First-principles data

| crystal | space group | theory | bulk modulus B_0 [GPa] |
|---|---|---|---|
| LuCuIn | P-62m | DFT (r2SCAN) | 90 |
| MgZn7Ni8O16 | R-3m | r²SCAN+U | 200 |
| BaVO3 | P-3m1 | DFT (r2SCAN) | 121 |
| Tl2ErCl5 | Pnma | r²SCAN+rVV10 | 28 |